Calculated properties

## (010) Ir1 Pd1 Si2 surface (Pmc2$_{1}$), 12.1 Å slab
HSE results
remark: doubtful
E$_{vac}$ − E$_{F}$: 4.3 eV

## C2 In1 S1 Zr4 (P$\bar{6}$m2), neutral Zr-on-In antisite ($\mathrm{Zr_{In}}$), 32-atom host supercell, chemical potentials taken from the elemental phases
GGA-PBEsol results
formation enthalpy: 1.5 eV

## Ag8 La1 Te6 (R$\bar{3}$)
GGA-PBEsol results
DOS within ~0.4 eV of E$_{F}$: 0.356 states/eV per atom

## Cd5 S8 Se2 Zn5 (Cm), neutral Zn monovacancy ($\mathrm{V_{Zn}}$) (site 5 of 5), simulation box of 40 atoms
r²SCAN results
mean outward NN displacement Δr around the defect: 0.017 Å
largest host-atom relaxation distance: 0.140 Å

## Nb4O5 (P42/nmc), (001) surface, 4.8 Å film
r²SCAN results
DOS within ~0.2 eV of E$_{F}$: 0.516 states/eV per atom

## (110) Al3 Co2 Zn1 surface (P4/mmm), 4.0 Å slab
r²SCAN results
E$_{surf}$: 1.6 J m⁻²

## (001) Mg1 O4 Ru1 surface (P2/c), 12.6 Å slab
r²SCAN results
E$_{vac}$ − E$_{F}$: 5.9 eV

## F3 O1 Os1 (Cmcm)
rev-vdW-DF2 results
mean atomic volume: 12 Å³ per atom